Calculations on BaNiO2 (Cmcm) with r²SCAN yield an electronic part of the relative permittivity at the r²SCAN level of 5.18.